Computed values

## cubic Y2O3 (Ia-3), Si on Y's site next to a vacancy of O, charge +3, on the Y site with 6 O at 2.25 to 2.33 Å, atom: Y with 5 O at 2.13 to 2.49 Å, 2.4 Å from the defect
r2SCAN ΔSCF results
remark: such values missed their lab check, which had only other elements
core-level Y 3d binding-energy shift (relative to the same site in the perfect crystal): 1.23 eV
core-level Y 3d binding-energy shift (relative to the mean over Y's sites in the perfect crystal): 1.31 eV
initial-state part of the Y 3d shift (relative to the same site in the perfect crystal): 1.29 eV
final-state (screening) part of the Y 3d shift (relative to the same site in the perfect crystal): -0.06 eV